Computed values

Q: What does r2SCAN-D4/SMD//B3LYP-D4 give for the aqueous cleavage of the Al-N bond of [Al(OH)3-NH2]⁻ (a cluster model of AlN in an alkali) by H2O2 (keeping its O-O bond) (explicit solvation by 3 further H2O, 1 mol dm⁻³ etchant, mechanism in which the metal first coordinates the new ligand) (remark: this method missed its lab check; the metal has fewer neighbors than in many solids, so may react far more easily than its film; the metal may hold too few waters; ωB97M-V's barriers on metals are below measured ones)?
A: The ΔG‡ at 25 °C (maximum rise in G from the reactants or any prior minimum) is 40.1 kJ/mol and the log10 k (Eyring, per bond, k in s⁻¹, 25 °C, 1 M etchant) is 5.8.

Q: What does LC-ωPBE-D3(BJ)/SMD//B3LYP-D4 give for the aqueous cleavage of the Si-Si bond of SiF-Si under the dimer of a nine-atom cage cut from Si(100) and capped with H (a cluster model of silicon) by F⁻ (with 3 extra explicit water molecules and 1 M etchant, via an associative route other than the lowest route identified) (remark: this method missed its lab check; rough, as a constrained structure stands in for a saddle)?
A: The ΔG‡ at 25 °C (maximum rise in G from the reactants or any prior minimum) is 88.3 kJ/mol.